Computed values

With r²SCAN, we obtain for an ordered alloy with Zr on 1 of 16 W sites in W (tungsten) (Im-3m, #229) (W15Zr (Pm-3m), neutral cell) (remark: good to about 1 Å³) a ΔV per Zr atom vs. the undoped host of 4.0 Å^3.